DFT results

transition-state theory on HSE06-D3(BJ)//r²SCAN+rVV10 predicts that the reaction NH2* + tBuCOOH → O2CtBu* + NH3 (tBuCOOH = pivalic acid) on amorphous Si₃N₄ with surface densities of 4.3 NH₂ and 4.3 NH per nm² (1.16 nm² cell, gas at 10 Pa) (remark: r2SCAN+rVV10 missed its lab check on sticking probabilities; its edge-sharing tetrahedra may be unusually reactive; one patch of a glass that a learned potential made; the slab has a lower form) has an Arrhenius activation energy of the reaction from the adsorbed state at 250 °C of 0.89 eV, a log10 of the rate constant from the adsorbed state in s⁻¹ at 250 °C of 4.6, a base-10 logarithm of the reverse rate coefficient in s⁻¹ at 250 °C of 5.9 and a log10 of the reactive sticking probability at 250 °C of -3.4.

transition-state theory on optB88-vdW//r²SCAN+rVV10 predicts that the reaction Mo(NtBu)2(NMe2)2 → Mo(NtBu)2(NMe2)* + NMe2* (Mo(NtBu)2(NMe2)2 = bis(tert-butylimido)bis(dimethylamido)molybdenum) at a full inhibitor layer of 3-hexyne (bound by hexyne → C6H9* + ½ H2; 2.8 per nm²), less one molecule per cell, on pristine (100) surface of TiN (1.78 nm² cell, gas at 10 Pa) (remark: not checked against measurements; from a constrained structure, not a true saddle; with estimated vibrations) has an Arrhenius activation energy of the reaction from the adsorbed state at 250 °C of 1.50 eV, a log10 of the rate constant from the adsorbed state in s⁻¹ at 250 °C of -5.9 and a log10 of the gross forward rate per site in s⁻¹ at 250 °C, not corrected for the reverse reaction of -9.9.

transition-state theory on optB88-vdW//r²SCAN+rVV10 gives the reaction Hf(NMe2)4 → C8H23HfN4* + H* (by C-H scission; Hf(NMe2)4 = tetrakis(dimethylamido)hafnium) on bare WC(0001), ending in W (0.88 nm² cell, gas at 10 Pa) (remark: r2SCAN+rVV10 missed its lab check on sticking probabilities; crowded by its periodic images) an Arrhenius activation energy of the reaction from the adsorbed state at 250 °C of 0.53 eV, a log10 of the rate constant from the adsorbed state in s⁻¹ at 250 °C of 8.3, a base-10 logarithm of the reverse rate coefficient in s⁻¹ at 250 °C of -4.6 and a log10 of the reactive sticking probability at 250 °C of 0.0.

transition-state theory on rev-vdW-DF2//r²SCAN+rVV10 gives the reaction Ru(tmm)(CO)3 → Ru(tmm)(CO)2* + CO (Ru(tmm)(CO)3 = tricarbonyl(trimethylenemethane)ruthenium) at a full inhibitor layer of methanesulfonic acid (bound by MeSO3H + OH* → CH3SO3* + H2O; 3.4 per nm²), less one molecule per cell, on a-SiO₂ with an OH site density of 4.1 sites/nm² (1.45 nm² cell, gas at 10 Pa) (remark: not checked against measurements; one patch of a glass that a learned potential made; the slab has a lower form; with estimated vibrations) an Arrhenius activation energy of the reaction from the adsorbed state at 250 °C of 1.93 eV, a log10 of the rate constant from the adsorbed state in s⁻¹ at 250 °C of -6.7 and a log10 of the reactive sticking probability at 250 °C of -18.1.

transition-state theory on HSE06-D3(BJ)//r²SCAN+rVV10 gives the reaction Si-H* + MoO2Cl2 → Si-(MoO2Cl2·H)* on 4H-SiC(0001), with one H on each top Si atom (0.98 nm² cell, gas at 10 Pa) (remark: r2SCAN+rVV10 missed its lab check on sticking probabilities; on the hexagonally stacked one of this polytype's two terraces) an Arrhenius activation energy of the reaction from the adsorbed state at 250 °C of 1.01 eV, a log10 of the rate constant from the adsorbed state in s⁻¹ at 250 °C of 1.8, a base-10 logarithm of the reverse rate coefficient in s⁻¹ at 250 °C of -2.5 and a log10 of the gross forward rate per site in s⁻¹ at 250 °C, not corrected for the reverse reaction of -6.5.

transition-state theory on optB88-vdW//r²SCAN+rVV10 gives the reaction CH3S* + H2O → MeSH + OH* at a full inhibitor layer of methanethiol (bound by MeSH → CH3S* + ½ H2; 6.1 per nm²) on clean (111) surface of copper (1.48 nm² cell, gas at 10 Pa) (remark: r2SCAN+rVV10 missed its lab check on layers' densities and losses; a higher saddle may lie on the way; a lower path may exist) an Arrhenius activation energy of the reaction from the adsorbed state at 250 °C of 0.76 eV, a log10 of the rate constant from the adsorbed state in s⁻¹ at 250 °C of 2.7, a base-10 logarithm of the reverse rate coefficient in s⁻¹ at 250 °C of 12.8 and a log10 of the reactive sticking probability at 250 °C of -9.7.

transition-state theory on r²SCAN+rVV10 gives the reaction aniline → NHPh* + H* (by N-H scission) on clean (111) surface of iridium (1.02 nm² cell, gas at 10 Pa) (remark: this method missed its lab check on sticking probabilities) an Arrhenius activation energy of the reaction from the adsorbed state at 250 °C of 0.87 eV, a lg(A/s⁻¹) for the forward reaction of the adsorbed reactant, T = 250 °C of 13.2, a log10 of the rate constant from the adsorbed state in s⁻¹ at 250 °C of 4.9, a base-10 logarithm of the reverse rate coefficient in s⁻¹ at 250 °C of 8.9 and a log10 of the reactive sticking probability at 250 °C of 0.0.

transition-state theory on HSE06-D3(BJ)//r²SCAN+rVV10 gives the reaction Si-H* + SiCl4 → Si-Cl* + SiHCl3 on Si(100)-(2×1) with two H per dimer, one on each dimer atom (1.18 nm² cell, gas at 10 Pa) (remark: r2SCAN+rVV10 missed its lab check on sticking probabilities) an Arrhenius activation energy of the reaction from the adsorbed state at 250 °C of 1.55 eV, a log10 of the rate constant from the adsorbed state in s⁻¹ at 250 °C of -2.9, a base-10 logarithm of the reverse rate coefficient in s⁻¹ at 250 °C of -4.0 and a log10 of the reactive sticking probability at 250 °C of -15.2.

transition-state theory on r²SCAN+rVV10 predicts that the reaction MoO2Cl2 → MoOCl2* + O* at a full inhibitor layer of butanethiol (bound by BuSH → C4H9S* + ½ H2; 5.7 per nm²) on bare Ru(0001) (1.57 nm² cell, gas at 10 Pa) (remark: not checked against measurements; from a constrained structure, not a true saddle; the inhibitors move aside, over an unknown barrier; the top may be a constrained point on the way into the layer; with estimated vibrations) has an Arrhenius activation energy of the reaction from the adsorbed state at 400 °C of 1.74 eV, a lg(A/s⁻¹) for the forward reaction of the adsorbed reactant, T = 400 °C of 12.6, a log10 of the rate constant from the adsorbed state in s⁻¹ at 400 °C of -0.4, a base-10 logarithm of the reverse rate coefficient in s⁻¹ at 400 °C of -2.1 and a log10 of the gross forward rate per site in s⁻¹ at 400 °C, not corrected for the reverse reaction of -9.0.

transition-state theory on r²SCAN+rVV10 gives the reaction [C4H9O3P]H* + Mo(NtBu)2(NMe2)2 → [C4H9O3P]Mo(NtBu)2(NMe2)* + HNMe2 (Mo(NtBu)2(NMe2)2 = bis(tert-butylimido)bis(dimethylamido)molybdenum) at a full inhibitor layer of butylphosphonic acid (bound by BuPO3H2 → PC4H10O3* + ½ H2; 5.9 per nm²), less one molecule per cell, on clean (110) surface of molybdenum (1.54 nm² cell, gas at 10 Pa) (remark: not checked against measurements; from a constrained structure, not a true saddle; the reference layer relaxed to a lower form; with estimated vibrations) an Arrhenius activation energy of the reaction from the adsorbed state at 250 °C of 4.48 eV, a lg(A/s⁻¹) for the forward reaction of the adsorbed reactant, T = 250 °C of 9.5, a log10 of the rate constant from the adsorbed state in s⁻¹ at 250 °C of -33.6 and a log10 of the reactive sticking probability at 250 °C of -47.9.

transition-state theory on optB88-vdW//r²SCAN+rVV10 gives the reaction NH2* + aniline → NHPh* + NH3 on AlN(0001) with θ(NH₂) = 0.75 and θ(NH₃) = 0.25 per top-layer Al atom (1.00 nm² cell, gas at 10 Pa) (remark: r2SCAN+rVV10 missed its lab check on sticking probabilities; a higher saddle may lie on the way; the polar slab has an unscreened field; the saddle may be that of another motion) an Arrhenius activation energy of the reaction from the adsorbed state at 250 °C of 1.76 eV, a log10 of the rate constant from the adsorbed state in s⁻¹ at 250 °C of -4.9, a base-10 logarithm of the reverse rate coefficient in s⁻¹ at 250 °C of 4.4 and a log10 of the reactive sticking probability at 250 °C of -15.5.

transition-state theory on rev-vdW-DF2//r²SCAN+rVV10 gives the reaction O-H* + MoCp2H2 → O-MoH2(C5H5)* + CpH (MoCp2H2 = bis(cyclopentadienyl)dihydridomolybdenum) on amorphous WO3 with 4.1 OH per nm² (a model of tungsten's native oxide) (1.46 nm² cell, gas at 10 Pa) (remark: this method missed its lab check on sticking probabilities; one patch of a glass that a learned potential made) an Arrhenius activation energy of the reaction from the adsorbed state at 250 °C of 0.89 eV, a log10 of the rate constant from the adsorbed state in s⁻¹ at 250 °C of 3.7, a base-10 logarithm of the reverse rate coefficient in s⁻¹ at 250 °C of 10.7 and a log10 of the reactive sticking probability at 250 °C of -5.3.

transition-state theory on optB88-vdW//r²SCAN+rVV10 gives the reaction O-H* + BCl3 → O-BCl2* + HCl on amorphous Si2N2O with 1.7 NH2, 3.4 OH and 3.4 NH per nm² (1.18 nm² cell, gas at 10 Pa) (remark: r2SCAN+rVV10 missed its lab check on sticking probabilities; a lower path may exist; a proton moves first, over the path's highest saddle; includes a surface proton's move; its edge-sharing tetrahedra may be unusually reactive; one patch of a glass that a learned potential made; the slab has a lower form) an Arrhenius activation energy of the reaction from the adsorbed state at 250 °C of 0.21 eV and a log10 of the rate constant from the adsorbed state in s⁻¹ at 250 °C of 11.3.

transition-state theory on r²SCAN+rVV10 predicts that the reaction [C4H9O3P]H* + Ru(EtCp)2 → [C4H9O3P]Ru(EtCp)* + EtCpH (Ru(EtCp)2 = bis(ethylcyclopentadienyl)ruthenium) at a full inhibitor layer of butylphosphonic acid (bound by BuPO3H2 + OH* → PC4H10O3* + H2O; 3.4 per nm²) on amorphous TiO2 with 4.1 OH per nm² (1.46 nm² cell, gas at 10 Pa) (remark: not checked against measurements; one patch of a glass that a learned potential made; with estimated vibrations) has an Arrhenius activation energy of the reaction from the adsorbed state at 250 °C of 2.75 eV, a lg(A/s⁻¹) for the forward reaction of the adsorbed reactant, T = 250 °C of 12.7, a log10 of the rate constant from the adsorbed state in s⁻¹ at 250 °C of -13.8, a base-10 logarithm of the reverse rate coefficient in s⁻¹ at 250 °C of -1.1, an Arrhenius activation energy for desorption of the gaseous product at 250 °C of 1.33 eV and a lg(A/s⁻¹), desorption of the gaseous product, T = 250 °C of 16.1.

transition-state theory on r²SCAN+rVV10 gives the reaction O-H* + MoCl5 → O-MoCl4* + HCl at a full inhibitor layer of butanethiol (bound by BuSH + OH* → C4H9S* + H2O; 5.6 per nm²), less one molecule per cell, on Cu₂O(100) with bridging OH at an areal density of 5.6/nm², standing in for copper's native oxide (1.43 nm² cell, gas at 10 Pa) (remark: not checked against measurements; with estimated vibrations) an Arrhenius activation energy of the reaction from the adsorbed state at 400 °C of 1.12 eV, a lg(A/s⁻¹) for the forward reaction of the adsorbed reactant, T = 400 °C of 13.2, a log10 of the rate constant from the adsorbed state in s⁻¹ at 400 °C of 4.8, a base-10 logarithm of the reverse rate coefficient in s⁻¹ at 400 °C of 10.5 and a log10 of the reactive sticking probability at 400 °C of -0.8.

transition-state theory on optB88-vdW//r²SCAN+rVV10 predicts that the reaction [C6H6N]* + MoCl5 → Cl* + [C6H6N]MoCl4 at a full inhibitor layer of aniline (bound by aniline + OH* → C6H6N* + H2O; 4.2 per nm²) on amorphous HfO2 with 6.7 OH per nm² (1.19 nm² cell, gas at 10 Pa) (remark: not checked against measurements; from a constrained structure, not a true saddle; one patch of a glass that a learned potential made; the adsorbed precursor is ionized, so this holds only at about one per cell; with estimated vibrations) has an Arrhenius activation energy of the reaction from the adsorbed state at 400 °C of 1.17 eV and a log10 of the rate constant from the adsorbed state in s⁻¹ at 400 °C of 2.2.

transition-state theory on rev-vdW-DF2//r²SCAN+rVV10 gives the reaction [CH3S]* + MoCl5 → Cl* + [CH3S]MoCl4 at a full inhibitor layer of methanethiol (bound by MeSH + OH* → CH3S* + H2O; 4.5 per nm²) on a-Al₂O₃ with an OH site density of 7.2 sites/nm² (1.11 nm² cell, gas at 10 Pa) (remark: not checked against measurements; from a constrained structure, not a true saddle; one patch of a glass that a learned potential made; the products lie above the transition state; the slab has a lower form; with estimated vibrations) an Arrhenius activation energy of the reaction from the adsorbed state at 400 °C of 0.31 eV, a log10 of the rate constant from the adsorbed state in s⁻¹ at 400 °C of 10.9 and a log10 of the reactive sticking probability at 400 °C of 0.0.

transition-state theory on rev-vdW-DF2//r²SCAN+rVV10 gives the reaction HfCp2Me2 → Hf(C5H5)2Me* + Me* (HfCp2Me2 = bis(cyclopentadienyl)dimethylhafnium) at a full inhibitor layer of pyridine (bound by pyridine → C5H4N* + ½ H2; 4.7 per nm²) on clean (110) surface of tungsten (1.48 nm² cell, gas at 10 Pa) (remark: not checked against measurements; a higher saddle may lie on the way; the reference layer relaxed to a lower form; with estimated vibrations) an Arrhenius activation energy of the reaction from the adsorbed state at 250 °C of 3.12 eV, a log10 of the rate constant from the adsorbed state in s⁻¹ at 250 °C of -20.0, a base-10 logarithm of the reverse rate coefficient in s⁻¹ at 250 °C of -6.0 and a log10 of the reactive sticking probability at 250 °C of -33.3.